First-principles data

Formula & Case & Functional & Result \\
\hline
transition state for the gas-phase protolysis reaction WF$_{5}$I + HI → WF$_{4}$I$_{2}$ + HF & singlet path & ωB97X-D3(BJ) & magnitude of the imaginary frequency 766 cm-1; total Hirshfeld charge on the first reactant's atoms -0.07 e \\
transition state for gas-phase oxidative addition of Si$_{2}$H$_{6}$ to RuH$_{2}$(PF$_{3}$)$_{3}$ to give RuH$_{2}$(SiH$_{3}$)$_{2}$(PF$_{3}$)$_{3}$ & singlet path & ωB97X-D3(BJ) & magnitude of the imaginary frequency 397 cm-1; total Hirshfeld charge on the first reactant's atoms 0.03 e \\
the fifth transition state in the aqueous cleavage of the Si-N bond of Si(OH)2-NH in the ring Si(OH)2NH(SiH2NH) (a cluster model of silicon nitride) by water (helped by H3PO4) & 3 further explicit waters, etchant at 1 mol/L, associative path; at this point: Si-N breaks and Si-O breaks & B3LYP-D4/C-PCM & magnitude of the imaginary frequency 54 cm-1 \\
transition state for the gas-phase protolysis reaction MoO$_{2}$Cl$_{2}$ + CH$_{3}$CH$_{2}$OH → MoO$_{2}$(CH$_{3}$CH$_{2}$O)Cl + HCl & singlet path & ωB97X-D3(BJ) & magnitude of the imaginary frequency 686 cm-1; total Hirshfeld charge on the first reactant's atoms -0.09 e \\